Simulation summary

## SrMgZnGa2 in I-4m2, tetragonal, 1 GPa
PBEsol results
density of states within about 0.2 eV of the Fermi energy: 0.415 states/eV per atom

## SiAsS in P-1, triclinic, uniaxial strain ∥ [100]: +2.4%
DD-r2SCANH results
calculated minimum vertical band gap: 2.972 eV

## MoN in P63/mmc, hexagonal
AM05 results
density of states within about 0.2 eV of the Fermi energy: 0.372 states/eV per atom

## V2W in I4/mmm, tetragonal, in the Nb2W lattice
r2SCAN results
density of states within about 0.2 eV of the Fermi energy: 1.490 states/eV per atom
⟨vF⟩: 2.973 10⁵ m/s
orientationally averaged unscreened plasma frequency: 5.055 eV
in-plane Drude plasma frequency: 5.489 eV
unscreened plasma frequency along c: 4.051 eV
product of resistivity and electron mean free path, averaged over directions: 7.046 10⁻¹⁶ Ω m²

## Li2TiN2 in P-3m1, trigonal, uniaxially strained by +2.4% along [1-100], zero transverse strain
r2SCAN results
strain energy per atom: 5.911 meV/atom
uniaxial tensile stress (negative in compression): 8.806 GPa

## Th3Te3H3IBr2 in Cm, monoclinic
r2SCAN+rVV10 results
hole effective mass (harmonic mean over directions): 0.897 m_0

## Pt2NiSi6 in P-3m1, trigonal
SevenNet-l3i5 (machine-learned potential) results
lowest optical-branch frequency at the BZ center (negative for an imaginary mode): 41.12 1/cm

## AuZn5 in P-62m, -1% biaxial strain in the (0001) plane
PBEsol results
volume per atom: 14 Å3/atom